DFT results

Q: What does AM05 give for trigonal Sc₂MnIr₂Sn (No. 164)?
A: The density of states within about 0.2 eV of the Fermi level is 0.641 states/eV per atom, the spin polarisation near the Fermi level is -19.49 % and the largest spin moment on one atom is 3.577 μB.

Q: What does r²SCAN give for cubic HfNiBi (No. 216) (biaxial ε∥ = -1.5%, (110) plane)?
A: The density is 12.51 g/cm³, the mean distance to the nearest neighbour is 2.656 Å, the shortest distance from Ni to its first shell of neighbours is 2.656 Å, the longest distance from Ni to its first shell of neighbours is 2.704 Å and the strain normal to the (110) plane is 1.752 %.